formula & theory & remark & result \\
\hline
ScHBr2 + H2 → ScH2Br + HBr (gas-phase protonolysis) & collision-limit rate theory on ωB97M-V//ωB97X-D3(BJ) & this method missed its lab check on rates; no saddle was found, and the real rate may be far lower & upper bound on log10(reaction probability per collision) at 100 °C (high-pressure limit) -28.9; upper bound on log10(reaction probability per collision) at 200 °C (high-pressure limit) -22.6; upper bound on log10(reaction probability per collision) at 300 °C (high-pressure limit) -18.6; upper bound on log10(reaction probability per collision) at 400 °C (high-pressure limit) -15.7 \\
TiHF3 + H2 → TiH2F2 + HF (gas-phase protonolysis) & collision-limit rate theory on ωB97M-V//ωB97X-D3(BJ) & this method missed its lab check on rates; no saddle was found, and the real rate may be far lower & upper bound on log10(reaction probability per collision) at 100 °C (high-pressure limit) -27.3; upper bound on log10(reaction probability per collision) at 200 °C (high-pressure limit) -21.4; upper bound on log10(reaction probability per collision) at 300 °C (high-pressure limit) -17.5; upper bound on log10(reaction probability per collision) at 400 °C (high-pressure limit) -14.8 \\
gas-phase ligand exchange between Mo(CH2CHCH2)4 and AlCl3 to form Mo(CH2CHCH2)3Cl and Al(CH2CHCH2)Cl2 & collision-limit rate theory on ωB97M-V//ωB97X-D3(BJ) & not checked against measurements; no saddle was found, and the real rate may be far lower; one step's saddle wasn't found in DFT & upper bound on log10(reaction probability per collision) at 100 °C (high-pressure limit) -6.1; upper bound on log10(reaction probability per collision) at 200 °C (high-pressure limit) -4.2; upper bound on log10(reaction probability per collision) at 300 °C (high-pressure limit) -2.9; upper bound on log10(reaction probability per collision) at 400 °C (high-pressure limit) -2.0 \\
the gas-phase ligand exchange ZrH3Cl + BH3 → ZrH4 + BH2Cl & collision-limit rate theory on ωB97M-V//ωB97X-D3(BJ) & not checked against measurements; no saddle was found, and the real rate may be far lower; the pair may be trapped as a complex & upper bound on log10(reaction probability per collision) at 100 °C (high-pressure limit) -17.5; upper bound on log10(reaction probability per collision) at 200 °C (high-pressure limit) -13.8; upper bound on log10(reaction probability per collision) at 300 °C (high-pressure limit) -11.5; upper bound on log10(reaction probability per collision) at 400 °C (high-pressure limit) -9.8 \\
gas-phase insertion ScCp2Cl + SiF2 → Sc(SiClF2)Cp2 & collision-limit rate theory on ωB97M-V//ωB97X-D3(BJ) & this method missed its lab check on rates; no saddle was found, and the real rate may be far lower; may be far slower at low pressure; the bond is only partly broken in the product & upper bound on log10(reaction probability per collision) at 400 °C (high-pressure limit) -0.1 \\
Sc(OH)2Br + H2O → Sc(OH)3 + HBr (gas-phase protonolysis) & collision-limit rate theory on ωB97M-V//ωB97X-D3(BJ) & this method missed its lab check on rates; no saddle was found, and the real rate may be far lower; a structure keeps a stray imaginary mode & upper bound on log10(reaction probability per collision) at 100 °C (high-pressure limit) -7.4; upper bound on log10(reaction probability per collision) at 200 °C (high-pressure limit) -5.9; upper bound on log10(reaction probability per collision) at 300 °C (high-pressure limit) -4.9; upper bound on log10(reaction probability per collision) at 400 °C (high-pressure limit) -4.2 \\